First-principles data

C12H16Cl2AuN4O8 (#2); rVV10; volume: 9.9 Å³/atom
Ir2NiCu2Al5 (#8), -3% biaxial strain in the (010) plane; r²SCAN; lattice constant a: 11.61 Å; lattice constant b: 4.211 Å; lattice constant c: 6.673 Å; density: 8.593 g/cm³; mean distance to the nearest neighbour: 2.408 Å; shortest distance from Cu to its first shell of neighbours: 2.392 Å
PtNi7 (#65), +1.6% biaxial strain in the (001) plane; GGA-PBEsol; volume: 11.2 Å³/atom
BaSr3S4 (#123); r²SCAN (remark: without LO-TO splitting); highest zone-center phonon frequency: 256 cm-1
Ga3AlPSb3 (#160); MN12-SX; density of states within about 0.2 eV of the Fermi level: 0.025 states/eV per atom
ScInS2 (P63/mmc), +1% biaxial strain in the (10-10) plane; GGA-PBEsol; volume: 21.7 Å³/atom
LaPdAuSn2 (#129), +0.75% uniaxial strain along [110]; r²SCAN; density of states within about 0.2 eV of the Fermi level: 0.390 states/eV per atom; energy relative to the unstrained cell: 0.282 meV/atom; uniaxial stress, positive in tension: 0.493 GPa
Li5NBr2 (#71); B3LYP; calculated band gap: 3.81 eV